{"compound": "NbCu3Al", "space_group": "Cmcm", "system": "-0.75% uniaxial deformation along [001]", "method": "DFT-r2SCAN", "electronic DOS in a window of about ±0.2 eV centered on the Fermi energy [states/eV per atom]": 0.442, "energy relative to the unstrained structure [meV atom⁻¹]": 0.168, "σ (uniaxial, tension positive) [GPa]": -0.657}
{"compound": "ScBN2", "space_group": "Aem2", "method": "r2SCAN+rVV10", "electronic DOS in a window of about ±0.2 eV centered on the Fermi energy [states/eV per atom]": 0.030}
{"compound": "WCrMn", "space_group": "Imma", "method": "DFT-PBEsol", "electronic DOS in a window of about ±0.2 eV centered on the Fermi energy [states/eV per atom]": 1.474}
{"compound": "TaPtSi", "space_group": "Cmcm", "method": "DFT-HSE06", "electronic DOS in a window of about ±0.2 eV centered on the Fermi energy [states/eV per atom]": 0.478}
{"compound": "Ca4Zn2N2BiSb", "space_group": "P4/mmm", "system": "sheared by +3% between the [001] and [110] axes", "method": "TM", "electronic DOS in a window of about ±0.2 eV centered on the Fermi energy [states/eV per atom]": 0.097, "energy relative to the unstrained structure [meV atom⁻¹]": 3.476, "τ_shear [GPa]": 1.844}
{"compound": "PtRuNi2Al4", "space_group": "Amm2", "method": "DFT-PBEsol", "electronic DOS in a window of about ±0.2 eV centered on the Fermi energy [states/eV per atom]": 0.430}
{"compound": "YAgCuCd", "space_group": "F-43m", "method": "DFT-r2SCAN", "electronic DOS in a window of about ±0.2 eV centered on the Fermi energy [states/eV per atom]": 0.653, "average Fermi velocity [10⁵ m/s]": 5.291}
{"compound": "Hf2SnS4Te2", "space_group": "P3m1", "method": "rev-vdW-DF2", "electronic DOS in a window of about ±0.2 eV centered on the Fermi energy [states/eV per atom]": 0.273}
{"compound": "Al5SiS4", "space_group": "I4/m", "method": "DFT-r2SCAN", "electronic DOS in a window of about ±0.2 eV centered on the Fermi energy [states/eV per atom]": 0.235}
{"compound": "Ti2MoRuN4", "space_group": "P-6m2", "method": "LAK", "electronic DOS in a window of about ±0.2 eV centered on the Fermi energy [states/eV per atom]": 0.535}
{"compound": "SrRhO3", "space_group": "P63/mmc", "method": "DFT-HSE06", "electronic DOS in a window of about ±0.2 eV centered on the Fermi energy [states/eV per atom]": 0.297}
{"compound": "Ca2RuCoSn4", "space_group": "Amm2", "system": "biaxially strained by +0.5% in the (001) plane", "method": "DFT-PBEsol", "electronic DOS in a window of about ±0.2 eV centered on the Fermi energy [states/eV per atom]": 0.532, "energy relative to the unstrained structure [meV atom⁻¹]": 0.587, "direction-averaged in-plane stress σ_ip (positive for tension) [GPa]": 0.872}
{"compound": "LuPo", "space_group": "P6_3/mmc", "method": "LDA (VWN)+SOC", "electronic DOS in a window of about ±0.2 eV centered on the Fermi energy [states/eV per atom]": 0.735}
{"compound": "Pt2Si3", "space_group": "P6_3/mmc", "system": "biaxially strained by +1% in the (10-10) plane", "method": "MS1", "electronic DOS in a window of about ±0.2 eV centered on the Fermi energy [states/eV per atom]": 0.278, "energy relative to the unstrained structure [meV atom⁻¹]": 2.606, "direction-averaged in-plane stress σ_ip (positive for tension) [GPa]": 2.651}
{"compound": "MnAl", "space_group": "Pm-3m", "system": "-1.5% uniaxial strain along [111]", "method": "WC", "electronic DOS in a window of about ±0.2 eV centered on the Fermi energy [states/eV per atom]": 1.019, "average Fermi velocity [10⁵ m/s]": 2.680, "electron spin polarization in an energy window around E_F [%]": -82.61, "largest atomic spin magnetic moment [Bohr magnetons]": 1.806, "energy relative to the unstrained structure [meV atom⁻¹]": 2.392, "σ (uniaxial, tension positive) [GPa]": -4.223, "measured": "unstrained MnAl (τ, P4/mmm): ordered moment = 1.94 μB (for Mn)"}
{"compound": "L12 AuCu3", "method": "MS2", "electronic DOS in a window of about ±0.2 eV centered on the Fermi energy [states/eV per atom]": 0.282, "average Fermi velocity [10⁵ m/s]": 8.510}
{"compound": "MnCoBi3", "space_group": "Cmmm", "system": "+1.8% shear strain between [001] and [010]", "method": "DFT-r2SCAN", "electronic DOS in a window of about ±0.2 eV centered on the Fermi energy [states/eV per atom]": 0.492, "electron spin polarization in an energy window around E_F [%]": -7.37, "largest atomic spin magnetic moment [Bohr magnetons]": 3.978}
{"compound": "ZrCo5", "space_group": "F-43m", "method": "LDA (VWN)", "electronic DOS in a window of about ±0.2 eV centered on the Fermi energy [states/eV per atom]": 1.421, "electron spin polarization in an energy window around E_F [%]": -67.51, "largest atomic spin magnetic moment [Bohr magnetons]": 1.654}
{"compound": "HoFe3Cu2", "space_group": "P6/mmm", "method": "DFT-HSE06", "electronic DOS in a window of about ±0.2 eV centered on the Fermi energy [states/eV per atom]": 0.392, "electron spin polarization in an energy window around E_F [%]": -19.92, "largest atomic spin magnetic moment [Bohr magnetons]": 3.874}
{"compound": "ZrTiSe4", "space_group": "P2/m", "method": "DFT (LDA)", "electronic DOS in a window of about ±0.2 eV centered on the Fermi energy [states/eV per atom]": 0.219}
{"compound": "W4Mn3", "space_group": "R-3m", "method": "DFT (LDA)", "electronic DOS in a window of about ±0.2 eV centered on the Fermi energy [states/eV per atom]": 0.997, "electron spin polarization in an energy window around E_F [%]": 45.39, "largest atomic spin magnetic moment [Bohr magnetons]": 1.974}
{"compound": "MoTi2NbN4", "space_group": "R3m", "method": "DFT-PBEsol", "electronic DOS in a window of about ±0.2 eV centered on the Fermi energy [states/eV per atom]": 0.466}
{"compound": "Hf6Ga2C", "space_group": "P4/mmm", "system": "constrained to the Ti6Ga2C lattice", "method": "DFT-PBEsol", "electronic DOS in a window of about ±0.2 eV centered on the Fermi energy [states/eV per atom]": 0.587, "shear modulus (VRH average) [GPa]": 120.8, "Young's modulus (Voigt–Reuss–Hill average) [GPa]": 316.2, "single-crystal elastic constant C11 [GPa]": 487.8, "single-crystal elastic constant C12 [GPa]": 176.5, "single-crystal elastic constant C13 [GPa]": 207.5}
{"compound": "WCo2Ni", "space_group": "P4/mmm", "method": "DFT-HSE06", "remark": "doubtful: the average over energy may be far from the value at the Fermi level itself, and can even change the other way", "electronic DOS in a window of about ±0.2 eV centered on the Fermi energy [states/eV per atom]": 0.223}